First-principles data

compound; symmetry; case; functional; remark; result
β-Si3N4; P6_3/m, no. 176; nitrogen–silicon divacancy, on the N site with 3 Si neighbours at a mean 1.73 Å, net spin 1 μB at charge -2 and 0 μB at charge -3; r2SCAN; "one charge is never the lowest (negative U); such values missed their lab check"; "emission width at 0 K (electron capture at charge -2) 0.56 eV; emission width at 0 K (hole capture at charge -3) 0.45 eV"
Ni4W; I4/m, no. 87; r2SCAN structure; PBEsol + Boltzmann transport with a constant mean free path; the same calculation in r2SCAN missed its lab check; "ordinary weak-field Hall coefficient at 295 K (negative if electron-like) (field along a) 0.569 ×10⁻¹⁰ m³/C; ordinary weak-field Hall coefficient at 295 K (negative if electron-like) (field along c) 1.54 ×10⁻¹⁰ m³/C; ordinary weak-field Hall coefficient at 295 K (negative if electron-like) (averaged over directions) 0.893 ×10⁻¹⁰ m³/C"
an interstitial O2 molecule in amorphous Ga-Zn oxide (Ga:Zn = 1:1); -; at a site beside a void where it rests at charge 0 as a triplet O2 molecule, with O bonded to no metal, and O bonded to no metal, Fermi level at the conduction band minimum, against O2 gas; DD-PBE0; "a learned potential made the glass; not checked against measurements, and a related check on crystals missed; without dispersion; one site in one model"; "formation energy (charge 0) 1.11 eV; formation energy (charge -1) -0.22 eV; formation energy (charge -2) -1.40 eV"
Pd_5 cluster on Ru(0001) with a 1/4 ML (2×2) O overlayer in hcp hollow sites; -; unreacted with the surface; PBEsol; "the same calculation in r2SCAN+rVV10 missed its lab check; a larger cell may hold a lower, longer shape; rests on an intact structure that is metastable against reacting with the surface"; energy of the heaped or upright form less the flat-lying form 1.04 eV
HfF4(100) with an extra HfF4 formula unit; -; reaction Hf* + PMe3(g) → Hf(PMe3)* at the added Hf atom (originally bonded to 6 F), 1.52 nm² cell; RPBE//r2SCAN+rVV10; not checked against measurements; reaction energy of the ligand's uptake -0.67 eV
amorphous InGaZnO4 of low density (5.24 g/cm³); -; "In atom (neighbours O at 2.05, 2.07 and 2.14 Å; nearest metal Zn at 3.25 Å; 3.18 Å from the defect) with the most spin in its sphere at an O vacancy holding one H (charge 0; as H on metal; the missing O was bonded to 2 Ga and 2 Zn; nearest metals Ga at 1.7 Å, Zn at 2.5 Å, Ga at 2.9 Å, In at 3.3 Å and Zn at 3.5 Å)"; HSE06 on r2SCAN geometries; "a learned potential made the glass; this form is never the stable one in HSE06"; "net s spin on the atom (in its PAW sphere) 0.206 electrons; net p spin on the atom (in its PAW sphere) 0.102 electrons; net d spin on the atom (in its PAW sphere) 0.002 electrons"
gadolinium–silicon co-doped tetragonal ZrO2 (P42/nmc), on 6.25% and 3.12% of cation sites respectively, with 1.56% of O sites vacant as compensation; -; stress-free, one quasi-random Zr29Gd2SiO63 cell; PBEsol; the same calculation in r2SCAN+rVV10 missed its lab check; energy relative to the polar Pca21 phase -33.6 meV per formula unit
amorphous In-Ga mixed oxide with a molar In-to-Ga ratio of 1:2; -; "O vacancy holding one H (charge 0; as H on metal; the missing O was bonded to 2 In and 1 Ga; nearest metals Ga at 1.8 Å, In at 2.2 Å, In at 2.3 Å, Ga at 3.0 Å and Ga at 3.4 Å)"; LAK on r2SCAN geometries; "not checked against measurements; a learned potential made the glass; this form is never the stable one in HSE06"; "standard deviation of the whole ESR pattern from In, Ga and H hyperfine splittings 808.3 mT; standard deviation of the whole ESR pattern from In, Ga and H hyperfine splittings (without the nucleus that adds most) 12.3 mT; participation ratio of the spin (as a share of a cell of about 180 atoms) 0.020"
POF3* → PF3* + O* over Ir(111) with a PF3 precoverage of 2.9 per nm²; -; 1.03 nm² cell; harmonic transition-state theory on optB88-vdW//rev-vdW-DF2; the same calculation in rev-vdW-DF2 missed its lab check on clean surfaces' barriers; "log10 of the forward rate constant in s⁻¹ (200 °C) 12.6; log10 of the forward rate constant in s⁻¹ (300 °C) 12.6; log10 of the forward rate constant in s⁻¹ (400 °C) 12.7; log10 of the backward rate constant in s⁻¹ (300 °C, per site at unit coverages) 6.0"
hexagonal GaN; -; defect pair of an O-for-N substitution and H in an interstitial position, in its lowest form at each charge; HSE06; "the pair may not be bound; not checked against measurements"; "change in formation energy at a hydrostatic volume change of -1.5% (charge +2, Fermi level at the valence band top) 100 meV; change in formation energy at a hydrostatic volume change of +1.5% (charge +2, Fermi level at the valence band top) -101 meV; change in formation energy at -2% biaxial strain in the (001) plane (charge +2, Fermi level at the valence band top) 296 meV; change in formation energy at +2% biaxial strain in the (001) plane (charge +2, Fermi level at the valence band top) -68 meV; change in formation energy at -1% strain under uniaxial stress along [100] in the most favourable orientation (charge +2, Fermi level at the valence band top) 104 meV; change in formation energy at +1% strain under uniaxial stress along [100] in the most favourable orientation (charge +2, Fermi level at the valence band top) -12 meV"
gas-phase reaction POCl3 + HF → POFCl2 + HCl; -; -; CCSD(T)//PBE0-D3(BJ); -; reaction enthalpy at 298 K -51.2 kJ/mol
polar orthorhombic (Pca21) HfO2 with Y on 6.25% of the cation sites and Ta on 6.25% of the cation sites; -; (001) film at 0% biaxial strain, one quasi-random Hf28Y2Ta2O64 cell, single domain, axis 1 the long one and 3 along the polarization as counted from fluorite; LDA; not checked against measurements; "elastic constant C11 419 GPa; elastic constant C22 411 GPa; elastic constant C33 393 GPa; elastic constant C23 139 GPa; elastic constant C13 134 GPa; elastic constant C12 170 GPa"
Ti on B's site in free-standing monolayer h-BN; -; -; rev-vdW-DF2; "depends on the cell's size; not checked against measurements"; formation energy when neutral (from hcp Ti and α-B) 3.58 eV
RuAl; Pm-3m; (210) surface, unreconstructed, vicinal to (110), second lowest-energy edge termination in PBEsol at midway chemical potentials, whose least coordinated atom is Ru with 8 neighbours, with 0.5 fewer Al atoms per period than the crystal and its terraces would have; r2SCAN+rVV10 on rescaled PBEsol geometries; "not checked against measurements; run without spin, though a magnetic state lies lower"; surface energy (chemical potentials midway between the pure elements' limits) 3.6 J/m2
In-Ga-Zn oxide (amorphous, 10:1:1 metal atomic ratio); -; O atom (bonded to 4 In at 2.17 to 2.33 Å), defect-free, quenched sample 1; LAK on r2SCAN geometries; "such values missed their lab check; a learned potential made the glass"; quadrupole coupling C_Q of ¹⁷O -2.65 MHz
phosphosilicate glass with one P to eight Si (modelled as Si32P4O74); -; reaction Si-O + HF → Si-F + H-O of one molecule with one Si-O bond, at one 1.61 Å bond picked as typical, with the attacked Si bonded to 4 O, and the leaving O to 2 Si at an angle of 162° to the bond; r2SCAN on r2SCAN+rVV10 geometries; "not checked against measurements; the glass is a bond-switching model"; energy of the molecule beside the bond before it reacts (relative to the free gas and the empty glass) -0.60 eV
cyclo[C(O)CCHCH2CCHCHCH2]* → cyclo[C(O)CCHCHCCHCHCH2]* + H* on Rh(211); -; -; r2SCAN+rVV10//rev-vdW-DF2; "not checked against measurements; the slab's lower magnetic state isn't used"; reaction energy (each species adsorbed separately) -0.34 eV
the gas-phase reaction Rh(EtCp)(CO)2 → Rh(CO)2 + EtCp; -; -; RPBE//PBE0-D3(BJ); not checked against measurements; reaction enthalpy at 298 K 290.0 kJ/mol
one tin atom incorporated on the silicon sublattice in the outermost plane of the silicon-terminated (10-12) face of TaSi2; -; -; BEEF-vdW on rescaled rev-vdW-DF2 geometries; the same calculation in rev-vdW-DF2 missed its lab check on pure metals; "substitution energy (Sn taken from solid α-Sn, Si returned to solid Si) -0.07 eV; segregation energy (from the like site 4.2 Å deep, negative if this site is favored) -1.94 eV"
methylated amorphous SiO2 with 2.8 × 10¹⁴ Si-CH3/cm² and 1.4 × 10¹⁴ OH/cm² (SiOCH model); -; "reaction [C5H7O2]* + MoO2Cl2 → Cl* + [C5H7O2]MoO2Cl* at a full inhibitor layer of acetylacetone (enol) (bound by Hacac + OH* → C5H7O2* + H2O; 0.7 per nm²), 1.45 nm² cell, gas at 10 Pa"; transition-state theory on HSE06-D3(BJ)//r2SCAN+rVV10; "not checked against measurements; from a constrained structure, not a true saddle; one patch of a glass that a learned potential made; the product can fall back, so it assumes a further step that takes 1 s; the slab may have a lower form; with estimated vibrations"; "log10 of the net rate per site in s⁻¹, ignoring competing reactions (250 °C) -21.6; log10 of the net rate per site in s⁻¹, ignoring competing reactions (400 °C) -19.8; log10 of the net rate per site in s⁻¹, ignoring competing reactions (550 °C) -18.6"
unsaturated bond on a Ga atom bonded to three As atoms, close to the interface of HfO2 on GaAs(110); -; 1.0 Å into the GaAs from interface 1, the upper (110) face of GaAs against HfO2, total charge 0, reaction: Ga• + H2 → Ga-H + H; HISS; "one path at one site in one model; the H2 is bound to the site; the released atom ends up bonded, not free; an end point may not be fully relaxed; the products have a lower arrangement; not checked against measurements"; "reverse barrier 0.48 eV; reaction energy (final less initial state) 0.30 eV"
unsupported 6-cation-layer HfO2 (101) slab cleaved from the tetragonal P42/nmc phase; -; indexed on a 3.6 × 3.6 × 5.2 Å cell, bare, doped with 2 Lu for Hf and 1 O vacancy per 45 Å² cell, dopants in the outermost cation layer; r2SCAN+rVV10; "not checked against measurements; the doped film is only metastable"; "solution energy (taking up bixbyite Lu2O3 and giving off monoclinic HfO2) -0.523 eV per Lu; change on doping in the vacuum-level step (face near the dopants minus far face) 0.08 eV"
Ag_6 cluster on the bare TiN(111) surface with Ti as the outermost layer; -; lowest form found, unreacted with the surface; RPBE; "the same calculation in r2SCAN+rVV10 missed its lab check; a larger cell may hold a lower, longer shape; the slab's magnetism may be an artefact"; "energy per atom relative to the bulk metal -0.50 eV; binding energy per atom against free atoms (positive if bound) 2.52 eV; energy to split into adsorbed clusters of 4 and 2 atoms 0.01 eV; energy to split into adsorbed clusters of 3 and 3 atoms 0.00 eV"
monolayer MoS2; -; recoil ejection of S from the surface, kick 25° from the outward normal at a random open azimuth to the S atom, which has 3 S-Mo bonds to the surface and is outermost, 1.40 nm² cell at 0 K; r2SCAN molecular dynamics; "not checked against measurements; from the kinematics of one elastic head-on hit from behind, so not a sputtering threshold"; "minimum He ion energy to give the threshold recoil 16.9 eV; minimum Ne ion energy to give the threshold recoil 7.02 eV; minimum Ar ion energy to give the threshold recoil 6.74 eV; minimum Kr ion energy to give the threshold recoil 8.31 eV; minimum Xe ion energy to give the threshold recoil 10.5 eV; minimum electron energy to give the threshold recoil 89.4 keV"
ZnF2(110); -; ligand transfer F* + Al(CH3)3 → CH3* + AlF(CH3)2, which hands CH3 to a top Zn atom (originally bonded to 5 F), 1.65 nm² cell; RPBE//r2SCAN+rVV10; not checked against measurements; "adsorption energy before reaction (negative if bound) -0.08 eV; reaction energy (from the separated reactants to the separated products) 0.11 eV"
4H-SiC; P63mc; Mg on Si's site, 4H polytype, quasi-cubic (k) Si site, charge -2, no free-carrier scattering, 1e20 defects/cm³; HSE06 (partly with r2SCAN force constants) + T-matrix and Boltzmann transport; the same calculation in r2SCAN missed its lab check on dopants that give free carriers; "mean phonon-defect scattering rate from the mass change alone (2 THz) 0.0013 ns⁻¹; mean phonon-defect scattering rate from the mass change alone (3 THz) 0.0067 ns⁻¹; mean phonon-defect scattering rate from the mass change alone (4 THz) 0.022 ns⁻¹; mean phonon-defect scattering rate from the mass change alone (6 THz) 0.13 ns⁻¹; mean phonon-defect scattering rate from the mass change alone (8 THz) 0.75 ns⁻¹; mean phonon-defect scattering rate from the mass change alone (12 THz) 4.1 ns⁻¹"
Mo((CH3)3CN)N adsorbed on Mo/N-terminated β-Mo2N(001); -; -; optB88-vdW//rev-vdW-DF2; "the same calculation in rev-vdW-DF2 missed its lab check; the program warned about an electronic state"; formation energy (against Mo(s), CH4(g), NH3(g) and H2(g)) 2.01 eV
gas-phase reaction Co(thd)2 → Co(thd) + thd; -; thd: 2,2,6,6-tetramethyl-3,5-heptanedionato; ωB97M(2)//PBE0-D3(BJ); not checked against measurements; bond dissociation enthalpy at 298 K 438.7 kJ/mol
diamond cubic Si; Fd-3m, no. 227; defect pair of a substitutional Bi dopant and N in an interstitial position, charge 0, Cs symmetry, local vibrational mode: the 2nd highest of 3; RPBE at r2SCAN's lattice; -; harmonic wavenumber (64-site cell, one k-point) 673 cm-1
wurtzite CdS; -; Ru-for-Cd substitution; DD-RSH-CAM; a charge may not be stable; "zero phonon line (electron capture at charge +2) 1.94 eV; relaxation energy (electron capture at charge +2) 0.55 eV; mean phonon energy (electron capture at charge +2) 35 meV; lower bound on the Huang Rhys factor (electron capture at charge +2) 15.4; classical barrier to nonradiative capture (electron capture at charge +2) 0.90 eV; emission peak if radiative (electron capture at charge +2) 1.40 eV"
the gas-phase dissociation TiCl2(OMe)2⁻ → TiCl(OMe)2 + Cl⁻; -; -; ωB97M-V//ωB97X-D3(BJ); not checked against measurements; dissociation energy at 0 K 2.21 eV
gas-phase abstraction Ni(dmap)2 + OH → Ni(CH3N(CH3)CH2CH(CH2)O)(dmap) + H2O; -; dmap: 1-dimethylamino-2-propoxide; ωB97X-D3(BJ); -; "Hirshfeld charge on the Ni in the first product 0.17 e; O-H distance (new bond in the second product) 0.96 Å; O-H Mayer bond order (new bond in the second product) 1.00; Hirshfeld charge on the O in the second product -0.33 e"